Crystal	Symmetry	Case	Method	Remark	Change in nitrogen 1s binding energy from its perfect-crystal value [eV]
wurtzite AlN	P63mc	Ga on Al's site next to Si on Al's site, charge +1, atom: N with 1 Si at 1.77 Å, 2 Al at 1.93 to 1.94 Å and 1 Ga at 2.00 Å, 1.8 Å from the defect	PBEsol ΔSCF on r2SCAN geometries	such values missed their lab check	1.20